MACE-MPA-0 (machine-learned potential) run on monoclinic Nb2Ti2CN in Pm finished: volume per atom = 13.3 A^3/atom